Simulation summary

Q: What does r2SCAN give for Ni$_{3}$Pd$_{2}$PtCo$_{4}$ (space group P4mm) (remark: doubtful: the result may have an error that comes from the set-up or the analysis)?
A: The shear modulus (Hill average) is 55.13 GPa and the Young's modulus (Hill average) is 152.1 GPa.